Q: What does r2SCAN+U give for Ag2Ni2SbO6 [C2/m]?
A: The net spin moment is 0.00 μB/atom.

Task: estimate the r2SCAN+rVV10 result for BiSrY [I4/mmm, #139].
Answer: net spin moment 0.25 μB/atom

Task: estimate the r²SCAN result for Ba2CdRuO6 [C2/m].
Answer: net spin moment 0.20 μB/atom

Task: estimate the r²SCAN result for V3Rh3Ir2 [Immm].
Answer: net spin moment 0.23 μB/atom

Task: estimate the r²SCAN result for K4NpO12Pa3 [Im-3m, #229].
Answer: net spin moment 0.00 μB/atom

Q: What does r²SCAN give for Fe2GaPd6 [C2/m, #12]?
A: The net spin moment is 0.84 μB/atom.

Q: What does r²SCAN give for AlMnNb [Imma, #74]?
A: The net spin moment is 0.00 μB/atom.

Q: What does r2SCAN+rVV10 give for K2BrCl8 [P-1]?
A: The net spin moment is 0.00 μB/atom.

Q: What does r²SCAN give for ScMgZrIn [Pmmm]?
A: The net spin moment is 0.00 μB/atom.

Task: estimate the r²SCAN result for Hf2CoNi6 [C2/m].
Answer: net spin moment 0.26 μB/atom

Task: estimate the r²SCAN result for NpO6PtSr2 [C2/m, #12].
Answer: net spin moment 0.00 μB/atom

Task: estimate the r2SCAN+U result for Br6Cs3Pu [P2_1/c, #14].
Answer: net spin moment 0.50 μB/atom

Q: What does r2SCAN+U give for Ce3NaO8Rb4 [R-3m, #166]?
A: The net spin moment is 0.06 μB/atom.

Task: estimate the r²SCAN result for Ag2CdF8Ga [P2/m, #10].
Answer: net spin moment 0.08 μB/atom

Task: estimate the r2SCAN+rVV10 result for Rb3Np3ZrS8 [R-3m].
Answer: net spin moment 0.80 μB/atom

Q: What does r²SCAN give for Co3MgP4Ru3 [P-6m2, #187]?
A: The net spin moment is 0.00 μB/atom.

Task: estimate the r²SCAN result for FeRuSc [Imma, #74].
Answer: net spin moment 0.84 μB/atom

Q: What does r2SCAN+rVV10 give for Cl6EuK2Na [R-3m, #166]?
A: The net spin moment is 0.60 μB/atom.

Q: What does r2SCAN+U give for CdF5Fe [C2/c, #15]?
A: The net spin moment is 0.00 μB/atom.

Q: What does r2SCAN+rVV10 give for CaIn4MnSe8 [R3m, #160]?
A: The net spin moment is 0.00 μB/atom.

Task: estimate the r2SCAN+rVV10 result for K3Bi2NpS6 [C2/m].
Answer: net spin moment 0.00 μB/atom

Q: What does r2SCAN+rVV10 give for Ag2NpRb2Te4 [C2/m, #12]?
A: The net spin moment is 0.00 μB/atom.

Q: What does r²SCAN give for H2TeU [Pmmn, #59]?
A: The net spin moment is 0.00 μB/atom.

Task: estimate the r2SCAN+U result for Cr2Fe3MnO24P6 [P1, #1].
Answer: net spin moment 0.03 μB/atom